At the mBEEF level, the (100) surface of FrCdP (P4/nmm) (6.7 Å film) (remark: doubtful: it includes the strain energy of another functional's geometry) shows a surface energy of 0.34 J/m².